Computed values

Calculations on Li2MgZrO4 in I-4m2 (-0.8% uniaxial strain along [001]) with optB86b-vdW yield a V/N of 9.9 Å³ per atom.